[DFT (r2SCAN)] Ta9O21(AsO4) (space group I-4), neutral V_O defect, oxygen-rich environment: energy of formation = 2.47 eV
[DFT (r2SCAN)] Cs2Al2Si3O10 (space group Fdd2), neutral Al vacancy, Al-rich: energy of formation = 13.30 eV